First-principles data

With r2SCAN meta-GGA, we obtain for MgPtNiIn (F-43m) (+2% [111] uniaxial strain) a density of states within about 0.2 eV of the Fermi level of 0.505 states/eV per atom, a mean Fermi velocity of 6.763 10⁵ m/s, an energy relative to the unstrained cell of 3.138 meV/atom and a uniaxial stress, positive in tension of 3.265 GPa.
With GLLB-SC, we obtain for As2SO2 (C2) ((001)-plane biaxial strain: +4.5%, cell clamped out of plane) a hole mass (harmonic mean over directions) of 1.418 m_e.